Calculated properties

ZnAl2B6 [P63/mmc, no. 194] was studied in PBEsol, where its energy of formation equals 0.0 eV/atom.